DFT results

- beta-gallia, manganese replacing gallium, charge +1, spin 3/2, on the Ga site with 6 O at a mean 2.00 Å, about Cs symmetry, nucleus: Mn with 6 O at 1.87 to 1.97 Å, part of the defect and with the most spin: HSE06 (remark: transition-metal guests' couplings missed their lab check; the orbital term is left out, and may be large) principal ⁵⁵Mn hyperfine value (smallest in size) -115 MHz, principal ⁵⁵Mn hyperfine value (middle in size) -126 MHz, principal ⁵⁵Mn hyperfine value (largest in size) -128 MHz, core-polarization part of the isotropic ⁵⁵Mn hyperfine coupling -258 MHz